| Formula | Symmetry | Functional | Remark | Electron effective mass m* [m_0] |
|---|---|---|---|---|
| Bi2O6ScY | R3, #146 | mBJ | doubtful | 3.27 |